Calculated properties

With r²SCAN, we obtain for monoclinic Cu6YLaS8 (space group Cm) a theoretical density of 4.77 g/cc, an E_compound − E_competing phases of 302 meV atom⁻¹ and a cohesive energy of the solid of 4.11 eV per atom.

With GGA-PBEsol, we obtain for cubic InAu2Th (space group Fm-3m) a theoretical density of 13.91 g/cc and a D(EF) of 0.51 per eV per atom.

Calculations on monoclinic PbLi2Na2O4 (space group C2/m) with r²SCAN yield a theoretical density of 4.86 g/cc, an E_compound − E_competing phases of 28 meV atom⁻¹ and a cohesive energy of the solid of 3.78 eV per atom.

Calculations on SrBr2 (space group C2/m) with r²SCAN yield a theoretical density of 3.73 g/cc, an E_compound − E_competing phases of 20 meV atom⁻¹ and a cohesive energy of the solid of 3.89 eV per atom. As measured, SrBr2 (P4/n) has a density of 4.22 g/cm³ (288 to 298 K) and a cohesive energy of 271.8 kcal/mol (298 K).

With r²SCAN, we obtain for Li2TaN2F (space group Pmmn) a theoretical density of 6.88 g/cc, an E_compound − E_competing phases of 26 meV atom⁻¹ and a cohesive energy of the solid of 5.48 eV per atom.

Calculations on orthorhombic ordered PSe0.5S0.5 (space group Cmc21) with r2SCAN+rVV10 yield a theoretical density of 2.65 g/cc, an E_compound − E_competing phases of 63 meV atom⁻¹ and a cohesive energy of the solid of 3.29 eV per atom.

With r²SCAN, we obtain for hexagonal GaCs3Te3 (space group P-62m) a theoretical density of 4.04 g/cc, an E_compound − E_competing phases of 17 meV atom⁻¹ and a cohesive energy of the solid of 2.76 eV per atom.

With r2SCAN+U, we obtain for triclinic MoVCr2O8 (space group P1) a theoretical density of 4.43 g/cc and an E_compound − E_competing phases of 59 meV atom⁻¹.

With r²SCAN, we obtain for tetragonal In2MnBaO5 (space group I4/mcm) a theoretical density of 7.08 g/cc, an E_compound − E_competing phases of 252 meV atom⁻¹ and a cohesive energy of the solid of 4.59 eV per atom.

Calculations on orthorhombic Ga6Au2Co (space group Immm) with r²SCAN yield a theoretical density of 9.30 g/cc, a cohesive energy of the solid of 3.38 eV per atom and a D(EF) of 0.36 per eV per atom.

Calculations on monoclinic AlAcCl6 (space group Cc) with r2SCAN+rVV10 yield a theoretical density of 2.75 g/cc, an E_compound − E_competing phases of 107 meV atom⁻¹ and a cohesive energy of the solid of 4.23 eV per atom.

Calculations on orthorhombic Mn2CaNaO5 (space group Pmc21) with r²SCAN yield a theoretical density of 4.16 g/cc and a cohesive energy of the solid of 4.90 eV per atom.

Calculations on Fe4Ga (space group R-3m) with r²SCAN yield a theoretical density of 8.06 g/cc, a cohesive energy of the solid of 4.40 eV per atom and a D(EF) of 0.535 per eV per atom.

With r²SCAN, we obtain for trigonal NbLi2F6 (space group P-31m) a theoretical density of 3.79 g/cc, an E_compound − E_competing phases of 2 meV atom⁻¹ and a cohesive energy of the solid of 4.91 eV per atom.

With r²SCAN, we obtain for tetragonal RuYSi (space group P4/nmm) (NSP calculation) a theoretical density of 6.30 g/cc, a cohesive energy of the solid of 5.91 eV per atom and a D(EF) of 0.58 per eV per atom.

Calculations on tetragonal SnMnO4 (space group I41md) with r2SCAN+U yield a theoretical density of 6.15 g/cc and an E_compound − E_competing phases of 59 meV atom⁻¹.

Calculations on tetragonal Ir2CaGe2 (space group I4/mmm) with r²SCAN yield a theoretical density of 10.56 g/cc, an E_compound − E_competing phases of -99 meV atom⁻¹, a cohesive energy of the solid of 5.55 eV per atom and a D(EF) of 0.25 per eV per atom.

With r2SCAN+D4, we obtain for triclinic P2O3Cl6 (space group P1) a theoretical density of 1.99 g/cc and an E_compound − E_competing phases of 108 meV atom⁻¹.

Calculations on monoclinic HfNa2S3 (space group C2/m) with r2SCAN+rVV10 yield a theoretical density of 4.35 g/cc, an E_compound − E_competing phases of -187 meV atom⁻¹ and a cohesive energy of the solid of 4.76 eV per atom.

With r²SCAN, we obtain for SmBi (space group Fm-3m) a theoretical density of 8.99 g/cc, an E_compound − E_competing phases of -263 meV atom⁻¹ and a D(EF) of 0.12 per eV per atom.

With r2SCAN+rVV10, we obtain for triclinic VKCl3 (space group P-1) a theoretical density of 2.71 g/cc, an E_compound − E_competing phases of -19 meV atom⁻¹ and a cohesive energy of the solid of 3.97 eV per atom.

Calculations on hexagonal CuPmGe (space group P-6m2) with r²SCAN yield a theoretical density of 7.57 g/cc, an E_compound − E_competing phases of 36 meV atom⁻¹ and a D(EF) of 0.41 per eV per atom.

With r2SCAN+rVV10, we obtain for CaEuO2 (space group R-3m) a theoretical density of 6.28 g/cc, an E_compound − E_competing phases of 38 meV atom⁻¹, a cohesive energy of the solid of 5.74 eV per atom and a D(EF) of 0.33 per eV per atom.

Calculations on monoclinic InSrLiP2 (space group P21/c) with GGA-PBE yield a theoretical density of 3.85 g/cc, an E_compound − E_competing phases of -55 meV atom⁻¹ and a cohesive energy of the solid of 3.29 eV per atom.

Calculations on rhombohedral Sn4Ni5Hf4 (space group R3m) with GGA-PBEsol yield a theoretical density of 10.92 g/cc and a D(EF) of 0.31 per eV per atom.

Calculations on tetragonal CoCu2Ba2O2S2 (space group I4/mmm) with r²SCAN yield a theoretical density of 5.95 g/cc, an E_compound − E_competing phases of 90 meV atom⁻¹ and a cohesive energy of the solid of 4.67 eV per atom.

With r2SCAN+U, we obtain for orthorhombic La2CoO4 (space group Cmce) a theoretical density of 6.82 g/cc and an E_compound − E_competing phases of 13 meV atom⁻¹.

Calculations on hexagonal hafnium trisulphide (HfS3) (space group P63/mmc) with r2SCAN+rVV10 yield a theoretical density of 5.21 g/cc, an E_compound − E_competing phases of 685 meV atom⁻¹, a cohesive energy of the solid of 4.69 eV per atom and a D(EF) of 0.88 per eV per atom. As measured, HfS3 (P21/m) has a density of 5.7 g/cm³.

With r2SCAN+rVV10, we obtain for monoclinic Mg4S5O18 (space group P21/m) a theoretical density of 2.93 g/cc, an E_compound − E_competing phases of 42 meV atom⁻¹ and a cohesive energy of the solid of 4.76 eV per atom.

With r2SCAN+U, we obtain for tetragonal VLaKO4 (space group P4/nmm) a theoretical density of 5.01 g/cc and an E_compound − E_competing phases of 19 meV atom⁻¹.

With GGA-PBE, we obtain for CaIBr (space group I4/m) a theoretical density of 3.17 g/cc, an E_compound − E_competing phases of 11 meV atom⁻¹ and a cohesive energy of the solid of 3.38 eV per atom.

Calculations on orthorhombic strontium disilicide (SrSi2) (space group Pmmn) with r²SCAN yield a theoretical density of 3.45 g/cc, an E_compound − E_competing phases of 59 meV atom⁻¹, a cohesive energy of the solid of 4.07 eV per atom and a D(EF) of 0.45 per eV per atom. Experimentally, SrSi2 (cubic, P4332) has a density of 3.35 g/cm³.